DFT results

Task: estimate the ωB97M-V without VV10//ωB97X-D3(BJ) result for gaseous ReO3Br (name: bromotrioxorhenium) (remark: not checked against measurements).
Answer: static isotropic electronic polarizability α$_{iso}$ 9.84 Å^3

Q: What does LDA give for perovskite-phase CaTiO$_{3}$ with Y occupying 6 of the Ca sites and Al occupying 6 of the Ti sites in 8 formula units (one quasi-random cell, stress-free, space group Pm, pseudocubic axes a ≤ b ≤ c, single domain at 0 K and fixed strain) (remark: the same calculation in r2SCAN+rVV10 missed its lab check; the perovskite cell's tilts and polarity may come from its cation order; r2SCAN+rVV10 overestimates undoped CaTiO3's permittivity)?
A: The average static dielectric constant is 20.8, the total (electronic + ionic) dielectric constant along a is 23.1, the static κ along the b axis is 20.0 and the static dielectric tensor component ε$_{cc}$ is 19.3.

Task: estimate the PBEsol + dilute-defect thermodynamics result for a silicon vacancy defect in Ni$_{3}$Si (space group Pm-3m) (remark: the same calculation in r2SCAN missed its lab check on diffusion in compounds; uses lower magnetic states in which it wasn't relaxed).
Answer: Arrhenius formation energy at 300 °C at exact stoichiometry 2.29 eV, Arrhenius formation energy at 300 °C in Ni-rich material (0.2 at.% excess Ni) 1.40 eV and Arrhenius formation energy at 300 °C in Si-rich material (0.2 at.% excess Si) 3.18 eV

Task: estimate the TASK on r²SCAN geometries result for oxygen-doped GaAs (F-43m) with a dopant concentration of 8.1×10²⁰ atoms/cm³ (3.7% of the arsenic replaced) (periodic dopants in the neutral charge state, lattice vectors of the r2SCAN-relaxed undoped host, spin-orbit effects omitted) (remark: not checked against measurements; one dopant per cell can't show mixed charge states).
Answer: host-band free-carrier count per dopant 0.00

Q: What does rev-vdW-DF2 give for a 5-atom Mn cluster on bare GaN(10-10) (lowest form found, unreacted with the surface) (remark: the same calculation in r2SCAN+rVV10 missed its lab check)?
A: The average adatom–adatom binding energy per atom of the cluster, isolated-adatom reference (positive = attractive) is 0.49 eV, the reaction energy for cluster(N) → cluster(N−1) + isolated adatom, all adsorbed is 0.94 eV, the binding energy per atom relative to free atoms (positive = bound) is 2.82 eV and the fragmentation energy, N → 3 + 2 atoms, both fragments adsorbed is 1.55 eV.

Task: estimate the B2GP-PLYP-D3(BJ)//ωB97X-D3(BJ) result for the gas-phase dissociation 4-FC6H4NH2 → C6H6N (SMILES Nc1cc[c]cc1) + F (parent molecule: 4-fluoroaniline) (remark: not checked against measurements).
Answer: BDE at 0 K 5.40 eV

Task: estimate the r²SCAN+rVV10 result for a 6-atom Pd cluster on Mo(110) (lowest heaped or upright form).
Answer: shortest Pd-Pd bond length in the cluster 2.60 Å, nearest-neighbor distance to a surface Mo atom 2.49 Å, sum of the Bader charges of the cluster atoms -2.44 e, total Hirshfeld spin moment of the cluster 0.0 μB and metal–support adhesion energy of the whole cluster, with the free cluster held in its adsorbed shape (positive if bound) 17.71 eV

Q: What does r2SCAN give for a fluorine atom occupying an oxygen lattice site neighboring a germanium atom occupying a silicon lattice site in alpha-quartz O$_{2}$Si (in the q = +1 charge state)?
A: The mean Bader charge on 2 Si atoms at 3.5 Å from the defect centre is 3.25 e, the Bader charge on a single O atom at 3.5 Å from the defect centre is -1.62 e, the Bader charge on a single O atom at 3.8 Å from the defect centre is -1.63 e and the Bader charge on a single O atom at 4.2 Å from the defect centre is -1.63 e.

Task: estimate the ωB97M-V//r²SCAN+rVV10 result for the reaction Zr* + F* + CF3COOH(g) → Zr(CF3COO)* + HF(g) at a top Zr atom (originally bonded to 6 F) on β-ZrF$_{4}$(100) slab (periodic surface cell, 1.54 nm² in area) (remark: not checked against measurements).
Answer: ΔE of ligand uptake -0.43 eV

Task: estimate the PBEsol result for F on O's site in a stack of amorphous HfO2 between TiN(001) electrodes (2.0 Å from the electrode's outer plane at interface 1, at a site bonded to 2 Hf + 1 Ti, 8.6×10¹³ per cm²) (remark: one site in one model).
Answer: number of electrons donated to the metal gate by the defect, Bader partitioning 0.43 and net Bader charge of the F atom -0.78 e

Q: What does RPBE on rescaled r²SCAN geometries give for a free-standing (001) nanofilm (thickness 0.6 nm) of PtSi (space group Pnma) (atomic layers: 8, termination: Si on Pt (both faces), unrelaxed first interlayer spacing: 0.66 Å, temperature: 300 K, current direction: [100]) (remark: not checked against measurements)?
A: The ballistic conductance per unit width for a Fermi level shift of -0.2 eV is 3.80 G₀/nm, the ballistic conductance per unit width for a Fermi level shift of -0.1 eV is 3.45 G₀/nm, the ballistic conductance per unit width for a Fermi level shift of +0.1 eV is 3.64 G₀/nm and the ballistic conductance per unit width for a Fermi level shift of +0.2 eV is 3.47 G₀/nm.

Q: What does scalar-relativistic ωB97M-V give for an isolated neutral Cr–W atom pair (lowest electronic state found, head-on collision, vs. center-of-mass energy) (remark: not checked against measurements)?
A: The minimum internuclear distance at a collision energy of 300 eV is 0.836 Å, the minimum internuclear distance at a collision energy of 1000 eV is 0.630 Å and the minimum internuclear distance at a collision energy of 3000 eV is 0.4542 Å.

Q: What does CCSD(T)//ωB97X-D3(BJ) give for dissociative ionization of gaseous SnF(OH) by electron impact to give SnF + OH⁺ + 2 e⁻ (remark: not checked against measurements)?
A: The thermochemical onset at 0 K is 17.09 eV.

Q: What does RPBE//rev-vdW-DF2 give for the elementary step CHCO* + * → CHC* + O* on Rh(111)?
A: The energy barrier for the surface reaction from the adsorbed initial state is 2.13 eV.

Task: estimate the r2SCAN result for a Ga atom (neighbours O at 1.82, 1.84 and 1.88 Å; H at 1.63 Å; nearest metal In at 2.89 Å; 1.63 Å from the defect) at interstitial H (charge -1; as H on metal; nearest metals Ga at 1.6 Å, In at 2.1 Å, Zn at 2.6 Å, Zn at 3.2 Å and Zn at 3.3 Å) in InGaZnO$_{4}$ (amorphous, quench rate = 3 K/ps) (remark: such values missed their lab check; a learned potential made the glass; usually not the lowest form at this charge; includes a lasting rearrangement of the glass).
Answer: ⁷¹Ga C_Q 12.1 MHz and asymmetry parameter η of the electric field gradient tensor 0.82

Task: estimate the binary-encounter-Bethe (BEB) theory on Hartree-Fock orbitals with an ωB97M-V threshold result for gaseous SiH3(tBu) (name: (tert-butyl)silane) (remark: not checked against measurements).
Answer: total cross section for ionization by electron impact at 70 eV 14.8 Å², total cross section for ionization by electron impact at 100 eV 14.3 Å², total cross section for ionization by electron impact at 200 eV 11.1 Å², total cross section for ionization by electron impact at 500 eV 6.40 Å² and total cross section for ionization by electron impact at 1000 eV 3.85 Å²